4H-carborundum (P63mc, no. 186), Ti interstitial (Ti(i)), 4H polytype, charge +1, spin 3/2, about C3v symmetry, nucleus: C with 4 Si at 1.79 to 1.89 Å, 4.0 Å from the atom with the most spin, mean of 3 alike
functional: PBEsol on HSE06 geometries
¹³C Fermi contact term a: 3.62 MHz
dipolar ¹³C hyperfine coupling constant T (A∥ = a_iso + 2T): 0.58 MHz
Voronoi spin population of the atom: 0.015 electrons